Calculated properties

## Ag4In4Se5S3 (P1), +2% biaxial strain in the (001) plane, other dimensions held
GGA-PBEsol results
strain energy E_s: 7.555 meV/atom
mean in-plane stress σ_∥ (positive = tensile): 2.288 GPa